Calculated properties

Q: What does r²SCAN+SOC give for substitutional Nb on the Sc site in CaScTiPt2 (#119) (site fraction 1/5) (remark: doubtful: it includes the strain energy of another functional's geometry)?
A: The substitutional energy is 1.18 eV.

Q: What does MS-PBEl give for Hf4AuS8(001) surface (#216) (thickness t = 10.4 Å)?
A: The work function φ is 4.51 eV.